DFT results

crystal; space group; case; functional; result
Cs2RbMnO4; Imm2; (100) surface, 12.5 Å film; PBEsol; surface energy 0.31 J/m²
La₉ScSn₂; P4/mmm, No. 123; neutral La vacancy defect (site 4 of 4), 24-atom cell, from the pure elements; r²SCAN; formation energy 0.99 eV